DFT results

Ba2BiBr (space group R-3m) was studied in r2SCAN+rVV10, where its magnitude of C_Q(Bi) equals 145 MHz, its Bi NQR frequency ν_NQR (highest line) equals 24.2 MHz, its zz component of the Br electric-field-gradient tensor in its principal axis system equals -5.53 ×10²¹ V/m², its asymmetry parameter of the electric field gradient at Br equals 0.00, its magnitude of C_Q(Br) equals 41.2 MHz and its Br NQR frequency ν_NQR (highest line) equals 20.6 MHz.
Within r2SCAN+U, MnY₂Ge₄O₁₂ (space group Cmme) is found to have a magnitude of C_Q(Ge) of 48.4 MHz and a Ge NQR frequency ν_NQR (highest line) of 7.85 MHz.